Calculated properties

formula	space group	system	theory	calculated band gap [eV]
AlSr2O4	I4/mmm	(001) face, 6.2 Å thick layer	HSE06	0.00
Al4NiPtRu2	P4/mmm	(110) face, 6.4 Å thick layer	PBEsol	0.00
ReWS3Se	Cm	2D slab, 3 monolayers	HISS+SOC	0.00
ZnAgAuPt	P4mm	(110) face, 8.1 Å thick layer	HSE06	0.00
Pd4PtMg	Cmmm	(100) face, 3.9 Å thick layer	HISS	0.00
Ir5V	Cmmm	(100) face, 7.6 Å thick layer	vdW-DF-C09	0.00
MnCuCs2I6	I4/mmm	-	M06-SX	0.57
Mo3Nb2Ta	P4/mmm	(110) face, 6.8 Å thick layer	HSE06	0.00